Computed values

We ran transition-state theory on RPBE on an isolated Rh adatom at a close-packed step edge of Ni(100) (remark: the same calculation in r2SCAN+rVV10 missed its lab check on barriers; the prefactor is assumed, and may be tenfold off) and found that its rate constant k(25 °C) per path for descent of the step by the exchange mechanism is 0.49 s⁻¹, its rate constant k(100 °C) per path for descent of the step by the exchange mechanism is 180 s⁻¹, its rate constant k(250 °C) per path for descent of the step by the exchange mechanism is 150000 s⁻¹ and its rate constant k(400 °C) per path for descent of the step by the exchange mechanism is 6.4e+06 s⁻¹.